Simulation summary

PtCoMg₄Ba₂ (Amm2), Amm2 site ordering, fraction of unlike pairs = 67% | MACE-MPA-0 (machine-learned potential) | cell volume per atom 26.9 Å³/atom
Zn₄P₆N₁₂S (I4̄3m), [111] axis strained uniaxially by -3% | DFT-PBEsol | cell volume per atom 11.7 Å³/atom
Ta2VPd12 (I4/m) | DFT-r2SCAN | cell volume per atom 15.0 Å³/atom
Ho₂CN₂O₂ (P3̄m1), at 5 GPa | DFT-r2SCAN | cell volume per atom 13.3 Å³/atom
Zn₄Co₃Fe (P4/mmm) | DFT-PBEsol | cell volume per atom 11.7 Å³/atom
TaAg8 (I4/mmm) | DFT-PBEsol | cell volume per atom 16.9 Å³/atom
In₂Au₆Pd (C2/m) | SevenNet-l3i5 (machine-learned potential) | cell volume per atom 18.6 Å³/atom
Cs2PtBi2 (Cmcm) | revTPSS | cell volume per atom 40.9 Å³/atom